| Crystal | Space group | Case | expt. | Method | Result |
|---|---|---|---|---|---|
| SiO2 | C2/m | gap: HSE06, wavelength: 589, thickness: 500 | SiO2 (amorphous): electronic permittivity = 2.13 | r2SCAN with independent particles and HSE06's gap | polarization anisotropy of the absorption onset 0.42 eV; α(589 nm) 0.00 per μm; maximum theoretical power conversion efficiency (PCE) of a solar absorber layer 500 nm thick 0.0 %; independent-particle electronic dielectric constant 2.40; ν<sub>d</sub> 102.8 |
| In2GaAsS3 | P3m1 | - | - | r2SCAN with independent particles and HSE06's gap | polarization anisotropy of the absorption onset 0.16 eV; independent-particle electronic dielectric constant 7.48; maximum theoretical power conversion efficiency (PCE) of a solar absorber layer 500 nm thick 22.9 %; α(589 nm) 2.19 per μm |
| La3BeTiTe3S4 | P63 | - | - | r2SCAN with independent particles and HSE06's gap | polarization anisotropy of the absorption onset 0.01 eV; independent-particle electronic dielectric constant 7.95; maximum theoretical power conversion efficiency (PCE) of a solar absorber layer 30 nm thick 8.2 %; α(589 nm) 1.84 per μm |
| rhombohedral Ni<sub>2</sub>O<sub>3</sub> | R-3 | gap: HSE06, wavelength: 589, thickness: 500 | - | r2SCAN+U with independent particles and HSE06's gap | polarization anisotropy of the absorption onset 0.00 eV; α(589 nm) 42.72 per μm; maximum theoretical power conversion efficiency (PCE) of a solar absorber layer 500 nm thick 24.4 %; independent-particle electronic dielectric constant 11.80 |
| ZnGa4Se5 | Cmcm | - | - | r2SCAN with independent particles and HSE06's gap | polarization anisotropy of the absorption onset 1.25 eV; independent-particle electronic dielectric constant 7.07; maximum theoretical power conversion efficiency (PCE) of a solar absorber layer 500 nm thick 23.6 %; α(589 nm) 1.29 per μm |
| triclinic LaBiTc<sub>2</sub>O<sub>10</sub> | P1 | gap: HSE06, wavelength: 589, thickness: 500 | - | r2SCAN with independent particles and HSE06's gap | polarization anisotropy of the absorption onset 0.10 eV; α(589 nm) 0.00 per μm; maximum theoretical power conversion efficiency (PCE) of a solar absorber layer 500 nm thick 1.6 %; independent-particle electronic dielectric constant 4.72; ν<sub>d</sub> 15.6 |
| orthorhombic LuCuO<sub>3</sub> | Pnma | - | - | r2SCAN+U with independent particles and r2SCAN+U's gap | polarization anisotropy of the absorption onset 0.04 eV; independent-particle electronic dielectric constant 11.09; α(589 nm) 42.73 per μm; maximum theoretical power conversion efficiency (PCE) of a solar absorber layer 50 nm thick 28.5 % |
| NbMoO4 | P21212 | - | - | r2SCAN+U with independent particles and r2SCAN+U's gap | polarization anisotropy of the absorption onset 0.04 eV; independent-particle electronic dielectric constant 6.70; α(589 nm) 12.53 per μm; maximum theoretical power conversion efficiency (PCE) of a solar absorber layer 30 nm thick 10.6 % |